1. Mg4PdPt2Au in R-3m: r²SCAN ε_2^inter(3 eV) 6.3, ε_2^inter(5 eV) 3.4
2. SnBiLaO₆ in P3̄1c: r²SCAN electron effective mass in the ab plane 0.58 mₑ, c-axis electron effective mass 0.80 mₑ
3. Ni3Cu2Ge in Cmmm: r²SCAN 3d orbital population per Ni atom (occupied states) 8.9, nickel 3d band centre (filled states only, Fermi level at zero) -1.83 eV, 3d orbital population per Cu atom (occupied states) 9.7, copper 3d band centre (filled states only, Fermi level at zero) -3.07 eV, 4s orbital population per Ge atom (occupied states) 1.5, germanium 4s band centre (filled states only, Fermi level at zero) -9.79 eV
4. SnNpLi₂Br₈ in P1̄: r²SCAN+U atomic volume 32.8 Å³/atom
5. dittmarite-type KNiPO₄·H₂O: r²SCAN+U pressure derivative of the band gap 24.3 meV/GPa, calculated band gap volume deformation potential -1.39 eV, calculated logarithmic volume derivative of the minimum direct bandgap -1.38 eV, slope of ln(magnetic moment) vs. ln(volume) 0.00, hydrostatic bulk modulus 57.3 GPa
6. CaSrBa₂Se₄ in P2/m: r²SCAN+rVV10 shifted to the HSE06 gap refractive index for 589 nm light polarised parallel to the b-axis 2.33, refractive index n along [100] at λ = 589 nm 2.33, n(589 nm, E ⊥ ab) 2.35
7. AlZnCaSr in F4̄3m: r²SCAN average Bader volume of Sr 20.8 Å³, average Bader volume of Ca 16.2 Å³, average Bader volume of Zn 33.2 Å³, average Bader volume of Al 41.1 Å³
8. In₃AgZr₄ in I4/mmm: r²SCAN E_form -0.33 eV per atom
9. Hf4GeP in P4/mcc: r²SCAN density of states at the Fermi level with spin-orbit coupling 0.32 per eV per atom
10. TaHoO₄ in P2/c: GW (G0W0@r²SCAN) (remark: 4f levels left out) calculated energy band gap 6.31 eV
11. defect chalcopyrite In₂HgTe₄: r²SCAN + spin-orbit coupling SO split-off energy 0.80 eV, energy separation of the spin-split valence bands 0.00 meV, spin-splitting parameter α of the valence band 0.17 eV Å, conduction band spin-splitting energy 0.00 meV, conduction-band spin-splitting coefficient α 0.26 eV Å
12. Ta₂Cs₄S₁₁ in Pca2₁: r²SCAN+rVV10 calculated minimum direct band gap with spin-orbit coupling 1.96 eV
13. Ce2Co4GeP3 in P-4m2: r²SCAN V_zz(Ge) -11.3 ×10²¹ V/m², electric field gradient asymmetry η at the germanium nucleus 0.00, magnitude of C_Q(Ge) 53.5 MHz, highest pure quadrupole resonance frequency of germanium 8.92 MHz
14. GaMnNbC in P3̄m1: r²SCAN 4p orbital population per Ga atom (occupied states) 2.2, gallium 4p band centre (filled states only, Fermi level at zero) -3.39 eV, 2p orbital population per C atom (occupied states) 3.2, carbon 2p band centre (filled states only, Fermi level at zero) -5.04 eV
15. Rh₃CaP₂ in C2/m: r²SCAN average interband ε₂ between 800 and 2500 nm 33
16. C₁₂H₁₄Br₂CuN₂ in P2₁/c: r²SCAN+rVV10 E_form -0.10 eV per atom